{"formula": "H-terminated Si(001)-(2×1)", "case": "band of the Ge-H stretch of GeH bonded to B, Ge and two Si (one mode per cell) at the reacting site after the step BH3(g) + H* → BH2* + H2(g) (at a surface Ge atom next to Ge), 2.4 nm² per periodic cell", "xc": "r²SCAN+rVV10", "remark": "not checked against measurements; this method's intensities are noisy on Si and Ge, and weak ones by twofold or more; the product may have lower forms", "infrared band strength per cell for out-of-plane polarisation [km/mol]": 14}